First-principles data

Task: estimate the transition-state theory on ωB97M-V//r²SCAN+rVV10 result for the reaction C3H9Si* + H2 → C3H10Si + H* at a full inhibitor layer of (diethylamino)trimethylsilane (bound by SiMe3(NEt2) + H* → SiC3H9* + C4H11N; 2.8 per nm²) on amorphous SiO₂ with 4.1 OH per 100 Å² of surface (1.45 nm² surface unit cell, gas-phase pressure of 10 Pa) (remark: r2SCAN+rVV10 missed its lab check on layers' densities and losses; one patch of a glass that a learned potential made; the loss may only thin the layer; the slab has a lower form).
Answer: log10 of the net rate per site in s⁻¹ at 150 °C, for this reaction in the absence of competing ones -28.4, log10 of the net rate per site in s⁻¹ at 250 °C, for this reaction in the absence of competing ones -22.4, log10 of the net rate per site in s⁻¹ at 350 °C, for this reaction in the absence of competing ones -18.3 and log10 of the net rate per site in s⁻¹ at 450 °C, for this reaction in the absence of competing ones -15.4

Task: estimate the transition-state theory on r²SCAN+rVV10 result for the reaction O-H* + SiMe3(NMe2) → O-SiMe3* + HNMe2 (SiMe3(NMe2) = (dimethylamino)trimethylsilane) on native-oxide model for ruthenium consisting of a disordered RuO₂ layer on Ru(0001) with 3.8 OH per square nanometre (1.57 nm² surface unit cell, gas-phase pressure of 10 Pa) (remark: this method missed its lab check on sticking probabilities; a structure isn't fully relaxed; includes a change of the surface's moments; includes a rearrangement of the surface; its electronic state is in doubt; one patch of a glass that a learned potential made; other bonds change too; with estimated vibrations).
Answer: log10 of the net rate per site in s⁻¹ at 150 °C, for this reaction in the absence of competing ones 3.1, log10 of the net rate per site in s⁻¹ at 250 °C, for this reaction in the absence of competing ones 3.7, log10 of the net rate per site in s⁻¹ at 350 °C, for this reaction in the absence of competing ones 3.1 and log10 of the net rate per site in s⁻¹ at 450 °C, for this reaction in the absence of competing ones 2.7

Q: What does transition-state theory on rev-vdW-DF2//r²SCAN+rVV10 give for the reaction Hf(OiPr)4 → Hf(OiPr)3* + OiPr* (Hf(OiPr)4 = tetraisopropoxohafnium) on bare Mo(110) (1.54 nm² cell, gas at 10 Pa) (remark: this method missed its lab check on sticking probabilities; the product can fall back, so it assumes a further step that takes 1 s)?
A: The log10 of the net rate per site in s⁻¹ at 150 °C, for this reaction in the absence of competing ones is 3.9, the log10 of the net rate per site in s⁻¹ at 250 °C, for this reaction in the absence of competing ones is 3.5, the log10 of the net rate per site in s⁻¹ at 350 °C, for this reaction in the absence of competing ones is 3.2 and the log10 of the net rate per site in s⁻¹ at 450 °C, for this reaction in the absence of competing ones is 3.0.

Q: What does transition-state theory on rev-vdW-DF2//r²SCAN+rVV10 give for the reaction Hf(NEtMe)4 → Hf(NEtMe)3* + NEtMe* (Hf(NEtMe)4 = tetrakis(ethylmethylamido)hafnium) at a full inhibitor layer of butylphosphonic acid (bound by BuPO3H2 → PC4H10O3* + ½ H2; 5.7 per nm²), less one molecule per cell, on clean (0001) surface of ruthenium (1.57 nm² surface unit cell, gas-phase pressure of 10 Pa) (remark: not checked against measurements; a surface atom is drawn up, over an unknown barrier; from a constrained structure, not a true saddle; the final products' energy is unknown; the reference layer relaxed to a lower form; with estimated vibrations)?
A: The log10 of the net rate per site in s⁻¹ at 150 °C, for this reaction in the absence of competing ones is -81.0, the log10 of the net rate per site in s⁻¹ at 250 °C, for this reaction in the absence of competing ones is -66.9 and the log10 of the net rate per site in s⁻¹ at 350 °C, for this reaction in the absence of competing ones is -57.2.

Q: What does transition-state theory on ωB97M-V//r²SCAN+rVV10 give for the reaction N-H* + benzaldehyde → N-(benzaldehyde·H)* on amorphous Si₃N₄ with surface densities of 4.3 NH₂ and 4.3 NH per nm² (1.16 nm² surface unit cell, gas-phase pressure of 10 Pa) (remark: r2SCAN+rVV10 missed its lab check on sticking probabilities; its edge-sharing tetrahedra may be unusually reactive; one patch of a glass that a learned potential made; the product can fall back, so it assumes a further step that takes 1 s; the slab has a lower form)?
A: The log10 of the net rate per site in s⁻¹ at 150 °C, for this reaction in the absence of competing ones is -7.0, the log10 of the net rate per site in s⁻¹ at 250 °C, for this reaction in the absence of competing ones is -6.3, the log10 of the net rate per site in s⁻¹ at 350 °C, for this reaction in the absence of competing ones is -7.1 and the log10 of the net rate per site in s⁻¹ at 450 °C, for this reaction in the absence of competing ones is -8.1.

Q: What does transition-state theory on optB88-vdW//r²SCAN+rVV10 give for the reaction [C2H3O2]* + HfCl4 → Cl* + [C2H3O2]HfCl3* at a full inhibitor layer of acetic acid (bound by AcOH + OH* → C2H3O2* + H2O; 4.1 per nm²), less one molecule per cell, on amorphous MoO₃ with 4.1 OH/nm² (model of the native oxide on Mo) (1.46 nm² surface unit cell, gas-phase pressure of 10 Pa) (remark: not checked against measurements; a structure isn't fully relaxed; one patch of a glass that a learned potential made; other bonds change too; the product can fall back, so it assumes a further step that takes 1 s; the reference layer relaxed to a lower form; with estimated vibrations)?
A: The log10 of the net rate per site in s⁻¹ at 150 °C, for this reaction in the absence of competing ones is 2.0, the log10 of the net rate per site in s⁻¹ at 250 °C, for this reaction in the absence of competing ones is -1.1 and the log10 of the net rate per site in s⁻¹ at 350 °C, for this reaction in the absence of competing ones is -3.1.

Q: What does transition-state theory on rev-vdW-DF2//r²SCAN+rVV10 give for the reaction HfCp(NMe2)3 → C11H22HfN3* + H* (by C-H scission; HfCp(NMe2)3 = (cyclopentadienyl)tris(dimethylamido)hafnium) at a full inhibitor layer of 3-hexyne (bound by hexyne → C6H9* + ½ H2; 3.4 per nm²) on bare W(110) (1.48 nm² cell, gas at 10 Pa) (remark: not checked against measurements; a product has no bond to the surface, and might desorb; assumes that the H is carried off; with estimated vibrations)?
A: The log10 of the net rate per site in s⁻¹ at 150 °C, for this reaction in the absence of competing ones is -30.2, the log10 of the net rate per site in s⁻¹ at 250 °C, for this reaction in the absence of competing ones is -25.8 and the log10 of the net rate per site in s⁻¹ at 350 °C, for this reaction in the absence of competing ones is -22.8.

Q: What does transition-state theory on rev-vdW-DF2//r²SCAN+rVV10 give for the reaction O-H* + Hf(OtBu)4 → O-Hf(OtBu)3* + tBuOH (Hf(OtBu)4 = tetrakis(tert-butoxo)hafnium) at a full inhibitor layer of butylphosphonic acid (bound by BuPO3H2 + OH* → PC4H10O3* + H2O; 3.3 per nm²), less one molecule per cell, on amorphous HfO2 with 6.7 OH per nm² (1.19 nm² cell, gas at 10 Pa) (remark: not checked against measurements; a surface atom is drawn up, over an unknown barrier; an unconfirmed saddle; crowded by its periodic images; one patch of a glass that a learned potential made; the separated products may be too high; with estimated vibrations)?
A: The log10 of the net rate per site in s⁻¹ at 150 °C, for this reaction in the absence of competing ones is -5.8, the log10 of the net rate per site in s⁻¹ at 250 °C, for this reaction in the absence of competing ones is -5.0 and the log10 of the net rate per site in s⁻¹ at 350 °C, for this reaction in the absence of competing ones is -4.4.

Q: What does transition-state theory on rev-vdW-DF2//r²SCAN+rVV10 give for the reaction MoCl5 → MoCl4* + Cl* at a full inhibitor layer of (dimethylamino)trimethylsilane (bound by SiMe3(NMe2) → SiC5H14N* + ½ H2; 1.8 per nm²), less one molecule per cell, on clean (111) surface of platinum (1.67 nm² surface unit cell, gas-phase pressure of 10 Pa) (remark: not checked against measurements; an unconfirmed saddle; its electronic state is in doubt; the product can fall back, so it assumes a further step that takes 1 s; with estimated vibrations)?
A: The log10 of the net rate per site in s⁻¹ at 250 °C, for this reaction in the absence of competing ones is -0.1, the log10 of the net rate per site in s⁻¹ at 400 °C, for this reaction in the absence of competing ones is 0.1 and the log10 of the net rate per site in s⁻¹ at 550 °C, for this reaction in the absence of competing ones is 0.2.

Q: What does transition-state theory on rev-vdW-DF2//r²SCAN+rVV10 give for the reaction C11H19O2* + H* → Hthd at a full inhibitor layer of 2,2,6,6-tetramethyl-3,5-heptanedione (enol) (bound by Hthd + OH* → C11H19O2* + H2O; 1.8 per nm²) on amorphous Al₂O₃ with 7.2 OH per 100 Å² of surface (cell footprint 1.11 nm²) (remark: r2SCAN+rVV10 missed its lab check on layers' densities and losses; crowded by its periodic images; one patch of a glass that a learned potential made; the slab has a lower form)?
A: The log10 of the net rate per site in s⁻¹ at 150 °C, for this reaction in the absence of competing ones is -11.5, the log10 of the net rate per site in s⁻¹ at 250 °C, for this reaction in the absence of competing ones is -5.7, the log10 of the net rate per site in s⁻¹ at 350 °C, for this reaction in the absence of competing ones is -1.8 and the log10 of the net rate per site in s⁻¹ at 450 °C, for this reaction in the absence of competing ones is 1.0.

Q: What does transition-state theory on optB88-vdW//r²SCAN+rVV10 give for the reaction Hf(NEtMe)4 → Hf(NEtMe)3* + NEtMe* (Hf(NEtMe)4 = tetrakis(ethylmethylamido)hafnium) at a full inhibitor layer of acetic acid (bound by AcOH → C2H3O2* + ½ H2; 6.7 per nm²), less one molecule per cell, on clean (111) surface of copper (1.48 nm² surface unit cell, gas-phase pressure of 10 Pa) (remark: not checked against measurements; the inhibitors move aside, over an unknown barrier; with estimated vibrations)?
A: The log10 of the net rate per site in s⁻¹ at 150 °C, for this reaction in the absence of competing ones is -10.3, the log10 of the net rate per site in s⁻¹ at 250 °C, for this reaction in the absence of competing ones is -9.5 and the log10 of the net rate per site in s⁻¹ at 350 °C, for this reaction in the absence of competing ones is -8.8.

Task: estimate the transition-state theory on optB88-vdW//r²SCAN+rVV10 result for the reaction Ru(C6H6)(chd) → Ru(chd)* + C6H6* (Ru(C6H6)(chd) = (benzene)(1,3-cyclohexadiene)ruthenium) on clean (0001) surface of cobalt (0.84 nm² surface unit cell, gas-phase pressure of 10 Pa) (remark: r2SCAN+rVV10 missed its lab check on sticking probabilities; a higher saddle may lie on the way; crowded by its periodic images; the adsorbed molecule has a nearly broken bond; the product can fall back, so it assumes a further step that takes 1 s; the saddle may be that of another motion).
Answer: log10 of the net rate per site in s⁻¹ at 150 °C, for this reaction in the absence of competing ones 4.2, log10 of the net rate per site in s⁻¹ at 250 °C, for this reaction in the absence of competing ones 4.1, log10 of the net rate per site in s⁻¹ at 350 °C, for this reaction in the absence of competing ones 3.8 and log10 of the net rate per site in s⁻¹ at 450 °C, for this reaction in the absence of competing ones 3.0

Task: estimate the transition-state theory on HSE06-D3(BJ)//r²SCAN+rVV10 result for the reaction O-H* + HfCl4 → O-HfCl3* + HCl at a full inhibitor layer of acetylacetone (enol) (bound by Hacac + OH* → C5H7O2* + H2O; 3.0 per nm²) on monoclinic ZrO₂(1̄11), hydroxylated (4.5 bridging OH per nm²) (1.33 nm² surface unit cell, gas-phase pressure of 10 Pa) (remark: not checked against measurements; from a constrained structure, not a true saddle; with estimated vibrations).
Answer: log10 of the net rate per site in s⁻¹ at 150 °C, for this reaction in the absence of competing ones 0.2, log10 of the net rate per site in s⁻¹ at 250 °C, for this reaction in the absence of competing ones 0.0 and log10 of the net rate per site in s⁻¹ at 350 °C, for this reaction in the absence of competing ones 0.0

Task: estimate the transition-state theory on HSE06-D3(BJ)//r²SCAN+rVV10 result for the reaction [C2H5O]* + Hf(NMe2)4 → NMe2* + [C2H5O]Hf(NMe2)3 (Hf(NMe2)4 = tetrakis(dimethylamido)hafnium) at a full inhibitor layer of ethanol (bound by EtOH + OH* → C2H5O* + H2O; 4.7 per nm²), less one molecule per cell, on amorphous Ta₂O₅ with 4.7 OH per 100 Å² of surface (1.27 nm² surface unit cell, gas-phase pressure of 10 Pa) (remark: not checked against measurements; in the adsorbed product the ligand only bridges to the surface; no saddle was found; one patch of a glass that a learned potential made; the products lie above the transition state; the slab has a lower form; with estimated vibrations).
Answer: log10 of the net rate per site in s⁻¹ at 150 °C, for this reaction in the absence of competing ones 4.1, log10 of the net rate per site in s⁻¹ at 250 °C, for this reaction in the absence of competing ones 4.0 and log10 of the net rate per site in s⁻¹ at 350 °C, for this reaction in the absence of competing ones 3.9

Q: What does transition-state theory on ωB97M-V//r²SCAN+rVV10 give for the reaction O-H* + Ru(tmm)(CO)3 → O-Ru(CO)3(tmm·H)* (Ru(tmm)(CO)3 = tricarbonyl(trimethylenemethane)ruthenium) at a full inhibitor layer of pyridine (bound by pyridine + H* → C5H6N*; 1.4 per nm²) on amorphous TiO₂ with 4.1 OH per 100 Å² of surface (1.46 nm² surface unit cell, gas-phase pressure of 10 Pa) (remark: not checked against measurements; a higher saddle may lie on the way; an unconfirmed saddle; one patch of a glass that a learned potential made; the product can fall back, so it assumes a further step that takes 1 s; the reference layer relaxed to a lower form; with estimated vibrations)?
A: The log10 of the net rate per site in s⁻¹ at 150 °C, for this reaction in the absence of competing ones is -8.5, the log10 of the net rate per site in s⁻¹ at 250 °C, for this reaction in the absence of competing ones is -9.6 and the log10 of the net rate per site in s⁻¹ at 350 °C, for this reaction in the absence of competing ones is -10.3.

Task: estimate the transition-state theory on HSE06-D3(BJ)//r²SCAN+rVV10 result for the reaction WF6 → WF5* + F* (with one of the surface's OH pulled off it and onto the W in the product's settled form, so that the unit has no bond to the surface) on Cu2O(100) with 5.6 bridging OH per nm² (a model of copper's native oxide) (1.43 nm² cell, gas at 10 Pa) (remark: r2SCAN+rVV10 missed its lab check on sticking probabilities; a lower path may exist; a product has no bond to the surface, and might desorb; the product can fall back, so it assumes a further step that takes 1 s; with estimated vibrations).
Answer: log10 of the net rate per site in s⁻¹ at 150 °C, for this reaction in the absence of competing ones -5.8, log10 of the net rate per site in s⁻¹ at 250 °C, for this reaction in the absence of competing ones -6.4, log10 of the net rate per site in s⁻¹ at 350 °C, for this reaction in the absence of competing ones -7.5 and log10 of the net rate per site in s⁻¹ at 450 °C, for this reaction in the absence of competing ones -8.3

Task: estimate the transition-state theory on HSE06-D3(BJ)//r²SCAN+rVV10 result for the reaction SiH4 → SiH3* + H* (opening one of the surface's Si-Ge bonds) on (2×1)-reconstructed Si₀.₅Ge₀.₅(100) with each dimer atom capped by one Cl (1.22 nm² surface unit cell, gas-phase pressure of 10 Pa) (remark: r2SCAN+rVV10 missed its lab check on sticking probabilities; one random arrangement of the alloy; the product can fall back, so it assumes a further step that takes 1 s; with estimated vibrations).
Answer: log10 of the net rate per site in s⁻¹ at 150 °C, for this reaction in the absence of competing ones -20.0, log10 of the net rate per site in s⁻¹ at 250 °C, for this reaction in the absence of competing ones -15.8, log10 of the net rate per site in s⁻¹ at 350 °C, for this reaction in the absence of competing ones -14.3 and log10 of the net rate per site in s⁻¹ at 450 °C, for this reaction in the absence of competing ones -14.0

Q: What does transition-state theory on r²SCAN+rVV10 give for the reaction [C6H4N3]* + Ru(EtCp)2 → EtCp* + [C6H4N3]Ru(EtCp)* (Ru(EtCp)2 = bis(ethylcyclopentadienyl)ruthenium) at a full inhibitor layer of benzotriazole (bound by benzotriazole → C6H4N3* + ½ H2; 5.0 per nm²) on pristine TiN(100) (1.78 nm² surface unit cell, gas-phase pressure of 10 Pa) (remark: not checked against measurements; a surface atom is drawn up, over an unknown barrier; from a constrained structure, not a true saddle; its electronic state is in doubt; the final products' energy is unknown; with estimated vibrations)?
A: The log10 of the net rate per site in s⁻¹ at 150 °C, for this reaction in the absence of competing ones is -144.8, the log10 of the net rate per site in s⁻¹ at 250 °C, for this reaction in the absence of competing ones is -117.3 and the log10 of the net rate per site in s⁻¹ at 350 °C, for this reaction in the absence of competing ones is -98.6.

Task: estimate the transition-state theory on HSE06-D3(BJ)//r²SCAN+rVV10 result for the reaction O-H* + Ru(cymene)(chd) → O-Ru(chd)(cymene·H)* (Ru(cymene)(chd) = (1,3-cyclohexadiene)(p-cymene)ruthenium) on amorphous WO₃ with 4.1 × 10¹⁴ OH/cm² (model of W native oxide) (1.46 nm² surface unit cell, gas-phase pressure of 10 Pa) (remark: r2SCAN+rVV10 missed its lab check on sticking probabilities; a lower path may exist; an electron probably moves on adsorption; its electronic state is in doubt; one patch of a glass that a learned potential made; the adsorbed molecule is an ion; the product can fall back, so it assumes a further step that takes 1 s).
Answer: log10 of the net rate per site in s⁻¹ at 150 °C, for this reaction in the absence of competing ones -10.3, log10 of the net rate per site in s⁻¹ at 250 °C, for this reaction in the absence of competing ones -8.5, log10 of the net rate per site in s⁻¹ at 350 °C, for this reaction in the absence of competing ones -7.3 and log10 of the net rate per site in s⁻¹ at 450 °C, for this reaction in the absence of competing ones -7.4

Task: estimate the transition-state theory on rev-vdW-DF2//r²SCAN+rVV10 result for the reaction O-H* + Ru(tmm)(CO)3 → O-Ru(CO)3(tmm·H)* (Ru(tmm)(CO)3 = tricarbonyl(trimethylenemethane)ruthenium) at a full inhibitor layer of acetylacetone (enol) (bound by Hacac + OH* → C5H7O2* + H2O; 2.8 per nm²) on wz-CoO(0001) with 5.7 bridging OH nm⁻², as a model of the native oxide on cobalt (1.40 nm² surface unit cell, gas-phase pressure of 10 Pa) (remark: not checked against measurements; from a constrained structure, not a true saddle; other bonds change too; this method nearly closes the oxide's gap; with estimated vibrations).
Answer: log10 of the net rate per site in s⁻¹ at 150 °C, for this reaction in the absence of competing ones -25.9, log10 of the net rate per site in s⁻¹ at 250 °C, for this reaction in the absence of competing ones -21.1 and log10 of the net rate per site in s⁻¹ at 350 °C, for this reaction in the absence of competing ones -17.8